* Hf4N5Nb (R-3m): MACE-MPA-0 (machine-learned potential) Hill-averaged shear modulus G_H 123.1 GPa, Hill-averaged Young's modulus 322.2 GPa, elastic constant C11 434.5 GPa, elastic constant C12 189.8 GPa, elastic constant C13 215.9 GPa, elastic constant C33 409.6 GPa
* hexagonal cadmium telluride: Stillinger-Weber (force field) Hill-averaged shear modulus G_H 19.95 GPa, Hill-averaged Young's modulus 51.78 GPa, elastic constant C11 70.61 GPa, elastic constant C12 30.38 GPa, elastic constant C13 26.97 GPa, elastic constant C33 74.12 GPa; vs expt.: CdTe (F-43m): shear modulus 14.2 GPa; CdTe (cubic, F-43m): Young's modulus 36.52 GPa